| crystal | symmetry | functional | result |
|---|---|---|---|
| C₇H₃O₂N₂Cl | P1̄ | r²SCAN+rVV10 | N 2p electron count per atom (filled states) 2.6; centre of gravity of the occupied N 2p states with respect to the top of the valence band -4.17 eV; Cl 3p electron count per atom (filled states) 5.0; centre of gravity of the occupied Cl 3p states with respect to the top of the valence band -2.75 eV |
| intermetallic Ag₂Au₉Ga | P4/mmm | r2SCAN meta-GGA | Ag 4d electron count per atom (filled states) 9.9; centroid of the occupied Ag 4d PDOS (E_F = 0) -4.58 eV; Au 5d electron count per atom (filled states) 9.7; centroid of the occupied Au 5d PDOS (E_F = 0) -4.51 eV; Ga 4s electron count per atom (filled states) 1.5; centroid of the occupied Ga 4s PDOS (E_F = 0) -6.50 eV |
| intermetallic RhGaAl₄ | I4₁/amd | r2SCAN meta-GGA | Al 3p electron count per atom (filled states) 1.9; centroid of the occupied Al 3p PDOS (E_F = 0) -3.65 eV |
| C₄H₈AsOPS₂ | P1̄ | r²SCAN+rVV10 | S 3p electron count per atom (filled states) 4.2; centre of gravity of the occupied S 3p states with respect to the top of the valence band -2.04 eV |